copper substituting for indium together with added hydrogen near the amorphous HfO₂/amorphous In₂O₃ interface, 3.2 Å into the a-In₂O₃ from interface 1; HISS (remark: one site in one model; a metastable level in HSE06; its depth differs with its charge; not checked against measurements); ε(+1/0) − E_VBM, a-In₂O₃: 1.46 eV